{"formula": "neutral S atom interacting with a neutral Hg atom in vacuum", "case": "head-on approach along the lowest potential curve found, at the stated c.m. energy", "xc": "scalar-relativistic Hartree-Fock", "remark": "not checked against measurements", "minimum interatomic separation R_min in a collision at 1000 eV [angstrom]": 0.605, "minimum interatomic separation R_min in a collision at 3000 eV [angstrom]": 0.4235}
{"formula": "neutral Mg atom interacting with a neutral Tl atom in vacuum", "case": "head-on approach along the lowest potential curve found, at the stated c.m. energy", "xc": "scalar-relativistic Hartree-Fock", "remark": "not checked against measurements", "minimum interatomic separation R_min in a collision at 1000 eV [angstrom]": 0.564, "minimum interatomic separation R_min in a collision at 3000 eV [angstrom]": 0.3901}
{"formula": "an isolated pair of neutral S and K atoms", "case": "lowest electronic state found, head-on collision, by centre-of-mass energy", "xc": "scalar-relativistic Hartree-Fock", "remark": "not checked against measurements", "minimum interatomic separation R_min in a collision at 1 eV [angstrom]": 2.044, "minimum interatomic separation R_min in a collision at 3 eV [angstrom]": 1.898, "minimum interatomic separation R_min in a collision at 10 eV [angstrom]": 1.602, "minimum interatomic separation R_min in a collision at 30 eV [angstrom]": 1.262, "minimum interatomic separation R_min in a collision at 100 eV [angstrom]": 0.971, "minimum interatomic separation R_min in a collision at 300 eV [angstrom]": 0.699}
{"formula": "neutral As atom interacting with a neutral Sb atom in vacuum", "case": "head-on approach along the lowest potential curve found, at the stated c.m. energy", "xc": "scalar-relativistic Hartree-Fock", "remark": "not checked against measurements", "minimum interatomic separation R_min in a collision at 1000 eV [angstrom]": 0.662, "minimum interatomic separation R_min in a collision at 3000 eV [angstrom]": 0.4686}